Simulation summary

We ran r2SCAN+rVV10 on a Ga atom (bonded to 2 C, and to O of the surface) of intact adsorbed GaEt3 on clean amorphous InGaZnO₄ surface (areal coverage of 0.86 per square nanometer) (remark: one small patch, and a learned potential made the glass; partly dissociated, with a bond stretched by over 18%; at best metastable, as a reacted form is lower) and found that its minimum Ga–C bond length is 1.95 Å, its max. Ga-C bond distance is 1.96 Å, its adsorbate–surface Ga–O bond length is 1.94 Å and its Δz above the uppermost heavy atom of the adsorbate-free surface is 0.3 Å.

We ran HISS on an O vacancy near the interface of Hf₀.₅Zr₀.₅O₂/SiO₂ on Si(001) (0.4 Å into the amorphous SiO2 from interface 3, the second interface of SiO2 with Hf0.5Zr0.5O2, at a site bonded to 1 Hf + 1 Si + 1 Zr, Fermi level at the VBM of Si, against O2 molecules) (remark: one site in one model; not converged with the cell's size; not checked against measurements) and found that its E^f (q = +2) is 5.94 eV and its E^f (q = +1) is 7.03 eV.

We ran harmonic transition-state theory on r2SCAN+rVV10//rev-vdW-DF2 on the decomposition of adsorbed cyclo[CH₂CH₂CH₂CH₂CH] to adsorbed cyclo[CH₂CH₂CH₂CHCH] and adsorbed H on Si-terminated IrSi(011) (cell axes b < a < c) (remark: the same calculation in rev-vdW-DF2 missed its lab check on barriers) and found that its log10 of the rate constant of the forward reaction in s⁻¹ at 200 °C is 3.4, its log10 of the rate constant of the forward reaction in s⁻¹ at 300 °C is 5.1, its log10 of the rate constant of the forward reaction in s⁻¹ at 400 °C is 6.2 and its log10 of the reverse reaction rate per site in s⁻¹ at unit coverages and 300 °C is 7.1.

We ran r2SCAN meta-GGA on an O atom (neighbours Ga at 1.86 Å (which has 4 O), Ga at 1.96 Å (5 O), In at 2.24 Å (6 O), Ga at 2.33 Å (5 O)) in amorphous InGaZnO_x (In/Ga/Zn molar ratio 2/1/3) (defect-free, melt-quenched sample 1) (remark: not checked against measurements; a learned potential made the glass) and found that its initial-state oxygen 1s core-electron binding energy minus its mean value in the film without defects is 0.38 eV.

We ran PBEsol ΔSCF on r2SCAN+rVV10 geometries on a surface O atom (bonded to 3 Zr, and to Ru of the adsorbate; 1.0 Å below the adsorbate-free surface's top heavy atom) beside intact adsorbed RuO4 on hydroxyl-covered monoclinic ZrO₂(1̄11) with a bridging OH density of 4.5 × 10¹⁴ cm⁻² (areal coverage of 0.75 per square nanometer) (remark: its lab check passed, but had no case like this; a bond of the surface opens) and found that its O 1s XPS binding energy referred to the vacuum level of the surface before adsorption and calibrated to a single measured peak is 534.85 eV and its XPS chemical shift of O 1s from the substrate component is 0.02 eV.

We ran RPBE//rev-vdW-DF2 on scission of surface-bound Ti(CH₂)Cl₃ into surface-bound TiCl₃ and CH₂ on the N/Ti termination of TiN(100) (remark: an earlier saddle may be higher) and found that its E_a from the adsorbed reactant is 2.10 eV.

We ran optB88-vdW//rev-vdW-DF2 on the reaction cod* + O* → cyclo[CCH2CH2CHCHCH2CH2CH]* + OH* on Ru(0001) (cod: 1,5-cyclooctadiene) (remark: the same calculation in rev-vdW-DF2 missed its lab check) and found that its E_a relative to separately adsorbed reactants is 1.28 eV.

We ran rev-vdW-DF2 on tmeda adsorbed on Co/Si-terminated CoSi(100) (tmeda: tetramethylethylenediamine) (remark: this method missed its lab check on binding energies) and found that its harmonic-oscillator adsorption free energy at 10 Pa, 200 °C is -0.42 eV, its harmonic-oscillator adsorption free energy at 10 Pa, 300 °C is -0.11 eV and its harmonic-oscillator adsorption free energy at 10 Pa, 400 °C is 0.20 eV.

We ran r2SCAN meta-GGA on layered hexagonal (held flat) GaN with Ca on 33.3% of the cation sites and Ta on 16.7% of the cation sites (stress-free, one quasi-random Ga24Ca16Ta8N48 cell) (remark: not checked against measurements) and found that its energy relative to the wurtzite phase is 125.0 meV per formula unit.

When Nb on Ti's site in anatase TiO2 (I41/amd) is calculated with r2SCAN with HSE06 band edges + a hydrogenic model with r2SCAN's band mass (remark: less sure for a partly filled d or f shell; the host's gap is unsure; this method missed its lab check), the (1+/0) thermodynamic transition level above the valence band edge is 3.63 eV and the (1+/0) thermodynamic transition level below the conduction band edge is 0.00 eV. As measured, TiO2 (phase not stated) has a defect level below the conduction band of 0.05 eV (for Nb, donor, approximate ionization energy).

We ran ωB97M-V//ωB97X-D3(BJ) on the dissociation of gaseous Si(SiCl₃)Cl⁺ into Si(SiCl₃) and Cl⁺ (remark: not checked against measurements) and found that its dissociation energy D_0 is 8.77 eV.

We ran scalar-relativistic CCSD(T) on a two-atom system of uncharged Se and Y in free space (pair energy minus the sum of the isolated-atom energies, lowest state found) (remark: not checked against measurements) and found that its interaction energy ΔE_int at 0.4 Å is 3951.0 eV, its interaction energy ΔE_int at 0.45 Å is 2839.5 eV, its interaction energy ΔE_int at 0.6 Å is 1136.1 eV, its interaction energy ΔE_int at 0.7 Å is 647.6 eV, its interaction energy ΔE_int at 0.8 Å is 397.9 eV and its interaction energy ΔE_int at 0.9 Å is 257.5 eV.

We ran r2SCAN-D4//ωB97X-D3(BJ) on the gas-phase electron-impact dissociative ionization TaF₅(OH₂) + e⁻ → H₂O⁺ + TaF₅ + 2e⁻ (remark: not checked against measurements) and found that its thermodynamic energy threshold E_thr at 0 K is 13.25 eV.

When a Si dangling bond (backed by three C) near the interface of Al2O3 on 4H-SiC(0001) (0.8 Å into the 4H-SiC from interface 1, the Si face, (0001), of 4H-SiC against Al2O3, total charge 0, reaction: Si• + H2O → Si-OH + H) is calculated with LC-ωPBE (remark: one path at one site in one model; an end point may not be fully relaxed; more than one step, with one saddle converged; the path dips below its end; not checked against measurements), the E_a,rev is 1.20 eV.

We ran ωB97M-V//ωB97X-D3(BJ) on the gas-phase dissociation TiCl3(NHMe)⁻ → TiCl2(NHMe)⁻ + Cl (remark: not checked against measurements; unsure, as CCSD(T) disagrees) and found that its dissociation energy D_0 is 5.01 eV.

When Ge-substituted 3C-SiC (F-43m) at a doping level of 1.8×10²¹ atoms/cm³ (3.7% of C lattice positions) (periodic dopants in the neutral charge state, lattice vectors of the r2SCAN-relaxed undoped host, spin-orbit effects omitted) is calculated with LAK on r2SCAN geometries (remark: not checked against measurements; the valence band edge is ill-defined), the calculated mean energy of the Ge p level in the gap (above the valence band edge) is 0.35 eV, the calculated bottom of the Ge p level in the gap (above the valence band edge) is -0.79 eV, the calculated top of the Ge p level in the gap (above the valence band edge) is 0.84 eV, the occupation of the in-gap Ge p state is 100 % and the share on Ge of the Ge p level in the gap is 28 %.

When a surface Si atom (bonded to 4 Si; 1.2 Å below the surface's top heavy atom; one of 8 alike) of Si(100)-(2×1), with one H on each dimer atom is calculated with r2SCAN ΔSCF on r2SCAN+rVV10 geometries, the Si 2p3/2 BE (vs. E_vac, one-point calibration to experiment) is 103.87 eV, the XPS chemical shift of Si 2p3/2 from the substrate component is 0.02 eV, the initial-state term of ΔE_B(Si 2p3/2) relative to the substrate line is -0.06 eV and the core-hole screening contribution to the Si 2p3/2 BE shift relative to the substrate signal is 0.08 eV.

When one F atom replacing one O atom in amorphous In-Ga oxide (In:Ga atomic ratio 1:5) (O site, pre-defect bonds to Ga of 1.85/1.87/1.95 Å, E_F = E_C, vs. ½F₂ and ½O₂) is calculated with HSE06 (relaxed in HSE06) (remark: a learned potential made the glass; not checked against measurements; one site in one model; may include the glass's own relaxation), the defect formation energy E^f[X^q] for q = +1 is -0.22 eV.

When the aqueous-phase reaction [Cu(H₂O)₆]²⁺ + C₂H₈N₂ → [Cu(C₂H₈N₂)(H₂O)₃]²⁺ + 3 H₂O (ligand, in any protonation state: ethylenediamine) is calculated with PBE0-D3(BJ)/SMD//B3LYP-D4 with 12 explicit outer waters (remark: the same calculation in ωB97M-V/SMD missed its lab check; the method's mean absolute error on like measurements is 2.2 log units; a structure keeps a stray imaginary mode), the decadic logarithm of the complexation constant at 25 °C is 17.1.

We ran PBE0-D3(BJ) on the gas-phase reaction InH2F → InHF + H (remark: not checked against measurements) and found that its reaction enthalpy for bond cleavage at 298 K is 277.2 kJ mol⁻¹ and its molar reaction entropy Δ_rS_m at 298 K and 1 bar is 119 J/(mol K).

We ran r2SCAN-D4//ωB97X-D3(BJ) on the gas-phase dissociative ionization e⁻ + Te(OH)(OEt) → Te(OH) + OEt⁺ (rearranged) + 2 e⁻ (remark: not checked against measurements) and found that its thermodynamic energy threshold E_thr at 0 K is 8.61 eV.

When the gas-phase dissociative ionization e⁻ + PCl2(NHtBu) → PCl(NHtBu)⁺ + Cl + 2 e⁻ is calculated with r2SCAN-D4//ωB97X-D3(BJ) (remark: not checked against measurements), the thermodynamic energy threshold E_thr at 0 K is 10.04 eV.

When the silicon vacancy (V_{Si}) in zirconium monosilicide (Cmcm) is calculated with r2SCAN + transition-state theory with r2SCAN vibrations (remark: this method missed its lab check on diffusion in compounds), the log10(D_defect,a / cm² s⁻¹) at 300 °C is -34.7.

When HfO₂ (polar orthorhombic, Pca2_1) with Ca on 3.12% of cation sites and O-site vacancies of which 1.56% of O sites are compensating and 1.56% uncompensated (no applied stress, one quasirandom Hf₃₁CaO₆₂ supercell, single-domain homogeneous reversal by way of the T phase (P4_2/nmc)) is calculated with r2SCAN+rVV10 (remark: this method missed its lab check; real films switch at far lower fields), the theoretical intrinsic coercivity from the steepest slope of the polarization-reversal path, forward is 15.3 MV/cm and the intrinsic switching field from the maximum slope of the energy path, backward is 13.2 MV/cm.